According to r2SCAN, the recoil ejection of HCl from the surface of bare m-HfO2(-111) surface with HCl added (10.7 per nm²) (HCl kicked as a whole along the outward surface normal, no covalent bonds to the surface, Cl 2.95 Å below the highest atom, 1.31 nm² cell, 0 K) (remark: not checked against measurements) has a neutral HCl removal energy at frozen geometry of 0.40 eV.